zinc hexafluorotitanate (R-3)
functional: r²SCAN
elastic shear modulus: 28.9 GPa
Young's modulus: 58.6 GPa

Mn3(P2O7)2 (P21/c)
functional: r2SCAN+U
elastic shear modulus: 46 GPa
Young's modulus: 110 GPa

Zr2ScN (Cmmm)
functional: r²SCAN
elastic shear modulus: 43 GPa
Young's modulus: 113 GPa

ZnCd4S5 (R3m)
functional: r2SCAN+rVV10
elastic shear modulus: 18 GPa
Young's modulus: 49 GPa

delafossite silver indium oxide
functional: r2SCAN+rVV10
elastic shear modulus: 30 GPa
Young's modulus: 84 GPa

chalcopyrite silver gallium telluride
functional: r2SCAN+rVV10
elastic shear modulus: 17.5 GPa
Young's modulus: 46.9 GPa

kesterite-type ZnCu2SiTe4
functional: r2SCAN+rVV10
elastic shear modulus: 28.3 GPa
Young's modulus: 73.3 GPa

InNi3N (Pm-3m)
functional: r²SCAN
elastic shear modulus: 72 GPa
Young's modulus: 194 GPa

β-NiZrH (Cmcm)
functional: r²SCAN
elastic shear modulus: 40 GPa
Young's modulus: 109 GPa

Al2TiSi (I4/mmm)
functional: r²SCAN
elastic shear modulus: 93 GPa
Young's modulus: 223 GPa

brannerite-type MgV2O6 (C2/m)
functional: r²SCAN
elastic shear modulus: 39 GPa
Young's modulus: 96 GPa

orthorhombic lanthanum chromite
functional: r²SCAN
elastic shear modulus: 98 GPa
Young's modulus: 250 GPa